Computed values

Formula & Space group & System & Theory & Calculated band gap [eV] \\
\hline
orthorhombic Al3FeCeSi & Cmcm & spin-unpolarized & r²SCAN & 0.00 \\